DFT results

LaYTa₂O₈ in P2, (1,1) superlattice; hybrid DFT (HSE06); Y–neighbour distance averaged over the 8 closest atoms: 2.416 Å; La–neighbour distance averaged over the 8 closest atoms: 2.483 Å